Calculated properties

La3Ga5ZrO14 [P321]
functional: DFT (r2SCAN)
G: 47.8 GPa
Young's modulus E: 128 GPa
Poisson coefficient: 0.34
mass density: 5.82 g/cm^3
bulk modulus: 133 GPa
universal anisotropy factor A_U: 0.29